Simulation summary

Ge vacancy near the interface of pseudomorphic Si0.5Ge0.5 on Si(001), distance from interface 1 into the Si0.5Ge0.5: 3.5 Å by r2SCAN meta-GGA (remark: one site in one model; shallow levels aren't counted; a nearby site is lower; a lower state of another sort isn't counted) -> stable charge state q at EF = EV (Si0.5Ge0.5) 0.00 e, stable charge state for the Fermi level at the Si0.5Ge0.5 conduction band minimum -2 e
near-interface V_Ge in a SiO2/Si0.5Ge0.5(001) stack (Si0.5Ge0.5 strained to the Si lattice), distance into Si0.5Ge0.5 from interface 2: 9.0 Å, first coordination shell of 2 Ge and 2 Si by HISS (remark: one site in one model; shallow levels aren't counted; a nearby site is lower; a lower state of another sort isn't counted) -> stable charge state q at EF = EV (Si0.5Ge0.5) 0.00 e, stable charge state for the Fermi level at the Si0.5Ge0.5 conduction band minimum -2 e